DFT results

Task: estimate the DFT (r2SCAN) result for HfCoC (P-62m).
Answer: Hf 5d PDOS at EF (states/eV/Hf atom) 0.22, Co 3d PDOS at EF (states/eV/Co atom) 0.27 and C 2p PDOS at EF (states/eV/C atom) 0.089